According to r2SCAN, a V$_{Sn}^{×}$ center in a sheet of MnSnS$_{4}$ (simulation box of 36 atoms) has a net spin magnetic moment per cell of 18 Bohr magnetons and a largest atomic spin magnetic moment of 3.244 Bohr magnetons.
According to PBEsol, a Si$_{Cu}^{×}$ center in ErCuSi [P6$_{3}$/mmc, #194] (simulation box of 24 atoms) (remark: doubtful) has a net spin magnetic moment per cell of 20.82 Bohr magnetons.
At the PBEsol level, a Gd$_{Sc}$ center in 2H-ScCuO$_{2}$ (1 out of 8) shows a net spin magnetic moment per cell of 7 Bohr magnetons and a largest atomic spin magnetic moment of 6.737 Bohr magnetons.
At the HISS level, a Mn$_{Cu}$ center in TiCu$_{2}$ [Fd$\bar{3}$m, #227] (1 out of 16) (remark: doubtful) shows a net spin magnetic moment per cell of 23.87 Bohr magnetons.
According to r2SCAN, a Re$_{W}$ center in tungstic oxide (WO$_{3}$) [P$\bar{4}$2$_{1}$m, #113] (1 out of 8) (remark: doubtful) has a net spin magnetic moment per cell of 0.333 Bohr magnetons and a largest atomic spin magnetic moment of 0.060 Bohr magnetons.
At the SOGGA level, a V$_{Mg}^{×}$ center in MgPd$_{3}$O$_{6}$ [Cmmm, #65] (simulation box of 40 atoms) (remark: doubtful: the moment doesn't fit the electron count, so bands are partly filled on this k-mesh) shows a net spin magnetic moment per cell of 1.014 Bohr magnetons and a largest atomic spin magnetic moment of 0.096 Bohr magnetons.
At the PBEsol level, a V$_{Sr}^{×}$ center (site 1 of 2) in Sr$_{6}$SeTe$_{5}$ [C2/m, #12] (simulation box of 36 atoms) (remark: doubtful: the moment doesn't fit the electron count, so bands are partly filled on this k-mesh) shows a net spin magnetic moment per cell of 1.25 Bohr magnetons and a largest atomic spin magnetic moment of 0.158 Bohr magnetons.
At the HISS level, a vanadium atom occupying an In lattice site (4-fold site) in indium(II) telluride-I (1 out of 16) shows a net spin magnetic moment per cell of 2 Bohr magnetons.
According to AM05, a V$_{O}^{×}$ center (site 3 of 7) in BaCrP$_{2}$O$_{7}$ [P$\bar{1}$, #2] (simulation box of 44 atoms) has a net spin magnetic moment per cell of 16 Bohr magnetons and a largest atomic spin magnetic moment of 3.717 Bohr magnetons.
According to MS-PBEl, a Mo$_{Mg}$ center (site 2 of 2) in clinopyroxene magnesium metagermanate (doped with 12.5% molybdenum) (remark: doubtful: the moment doesn't fit the electron count, so bands are partly filled on this k-mesh) has a net spin magnetic moment per cell of 2.963 Bohr magnetons and a largest atomic spin magnetic moment of 2.503 Bohr magnetons.
According to r2SCAN, Pb substituting for Na in Cs3Na3As2 [R-3m] (1 in 12) (remark: doubtful: the cell's symmetry or starting geometry may have kept it from a lower structure) has a net spin magnetic moment per cell of 3 Bohr magnetons and a largest atomic spin magnetic moment of 0.460 Bohr magnetons.
According to rVV10, a Co$_{Sn}$ center in 1T-stannic selenide [P$\bar{3}$m1, #164] (1 out of 9) (remark: doubtful) has a net spin magnetic moment per cell of 0.337 Bohr magnetons and a largest atomic spin magnetic moment of 0.021 Bohr magnetons.
At the SCAN+rVV10 level, Re substituting for Nb in GdNbO4 [C2/c] (1 in 4) shows a net spin magnetic moment per cell of 30 Bohr magnetons and a largest atomic spin magnetic moment of 6.843 Bohr magnetons.
According to PBEsol, As substituting for O (site 1 of 2) in Al2O3 [Pbcn] (1 in 24) has a net spin magnetic moment per cell of 1 Bohr magnetons and a largest atomic spin magnetic moment of 0.284 Bohr magnetons.
According to MS-B86bl, a Sn$_{V}$ center in LiVSe$_{2}$ [R3m, #160] (1 out of 7) has a net spin magnetic moment per cell of 11 Bohr magnetons and a largest atomic spin magnetic moment of 1.975 Bohr magnetons.
At the r2SCAN level, a Rb$_{i}^{×}$ center in Rb$_{3}$PtH$_{5}$ [P4/mbm, #127] (simulation box of 36 atoms) (remark: doubtful: the moment doesn't fit the electron count, so bands are partly filled on this k-mesh) shows a net spin magnetic moment per cell of 0.527 Bohr magnetons and a largest atomic spin magnetic moment of 0.023 Bohr magnetons.
According to r²SCAN+rVV10, a neutral Sc vacancy (site 4 of 6) in YSc6InN8 [R3m] (48-atom cell) (remark: doubtful: the moment doesn't fit the electron count, so bands are partly filled on this k-mesh) has a net spin magnetic moment per cell of 2.119 Bohr magnetons and a largest atomic spin magnetic moment of 0.388 Bohr magnetons.
At the PBEsol level, a Si$_{Cr}$ center in CrIr$_{3}$ [Pm$\bar{3}$m, #221] (1 out of 8) (remark: doubtful) shows a net spin magnetic moment per cell of 7.383 Bohr magnetons.
According to r²SCAN+rVV10, an I$_{Pb}^{×}$ center (site 2 of 3) in Pb$_{3}$TeO$_{4}$I$_{2}$ [C2, #5] (simulation box of 30 atoms) has a net spin magnetic moment per cell of 1 Bohr magnetons and a largest atomic spin magnetic moment of 0.310 Bohr magnetons.
At the PBEsol level, a Li$_{Pb}$ center in PbCdZn$_{2}$Se$_{4}$ [I$\bar{4}$, #82] (1 out of 4) (remark: doubtful) shows a net spin magnetic moment per cell of 0.109 Bohr magnetons and a largest atomic spin magnetic moment of 0.038 Bohr magnetons.
According to MS0, Au substituting for Si (site 2 of 2) in alpha-SrSiO3 [C2/c] (1 in 6) has a net spin magnetic moment per cell of 1 Bohr magnetons and a largest atomic spin magnetic moment of 0.322 Bohr magnetons.
According to r2SCAN, a Li$_{Ni}$ center in dinickel orthosilicate spinel (1 out of 8) has a net spin magnetic moment per cell of 13.06 Bohr magnetons and a largest atomic spin magnetic moment of 1.640 Bohr magnetons.
According to PBEsol, a Cs$_{Ba}$ center (12-fold site) in Ba$_{3}$SrTa$_{2}$O$_{9}$ [P$\bar{3}$m1, #164] (doped with 16.7% cesium) has a net spin magnetic moment per cell of 0.989 Bohr magnetons and a largest atomic spin magnetic moment of 0.094 Bohr magnetons.
According to PBEsol+U, an Au$_{Mo}$ center in scheelite-type barium molybdate(VI) (1 out of 4) has a net spin magnetic moment per cell of 3 Bohr magnetons and a largest atomic spin magnetic moment of 0.612 Bohr magnetons.